AuAlSe2 [P63/mmc]
functional: SevenNet-0 (machine-learned potential)
second-order elastic constant C44: 5.71 GPa
Poisson's ratio νH in the Hill approximation: 0.361
longitudinal wave speed cL in a polycrystal: 3.535 km/s
shear sound speed (polycrystalline): 1.650 km/s
Debye temperature (elastic): 191.7 K

rhombohedral Pt3IrAl4 [R3]
functional: PET-OMat-S (machine-learned potential)
second-order elastic constant C44: 76.02 GPa
Poisson's ratio νH in the Hill approximation: 0.326
longitudinal wave speed cL in a polycrystal: 4.808 km/s
shear sound speed (polycrystalline): 2.444 km/s
Debye temperature (elastic): 333.2 K

hexagonal HfMoN2 [P-6m2]
functional: MACE-MPA-0 (machine-learned potential)
second-order elastic constant C44: 102.2 GPa
Poisson's ratio νH in the Hill approximation: 0.305
longitudinal wave speed cL in a polycrystal: 6.270 km/s
shear sound speed (polycrystalline): 3.320 km/s
Debye temperature (elastic): 496.2 K

trigonal TiSSe [P-3m1], on the lattice of HfSSe
functional: PBE+D3(BJ)
second-order elastic constant C44: 8.76 GPa

rhombohedral In4PAs2Sb [R3m]
functional: PET-MAD-S 1.6 (machine-learned potential)
second-order elastic constant C44: 22.14 GPa
Poisson's ratio νH in the Hill approximation: 0.303
empirically estimated Vickers hardness: 3.711 GPa
longitudinal wave speed cL in a polycrystal: 4.006 km/s
shear sound speed (polycrystalline): 2.131 km/s
Debye temperature (elastic): 230.2 K

Cu2SSe [P3m1]
functional: PET-MAD-S 1.6 (machine-learned potential)
second-order elastic constant C44: 18.43 GPa

trigonal Cd3S2Te [P3m1]
functional: SevenNet-0 (machine-learned potential)
second-order elastic constant C44: 10.49 GPa
Poisson's ratio νH in the Hill approximation: 0.369
longitudinal wave speed cL in a polycrystal: 3.413 km/s
shear sound speed (polycrystalline): 1.557 km/s
Debye temperature (elastic): 169.4 K

NbMoCo6 [P-6m2]
functional: PET-OMat-S (machine-learned potential)
second-order elastic constant C44: 102.0 GPa
Poisson's ratio νH in the Hill approximation: 0.282
longitudinal wave speed cL in a polycrystal: 6.256 km/s
shear sound speed (polycrystalline): 3.446 km/s
Debye temperature (elastic): 502.9 K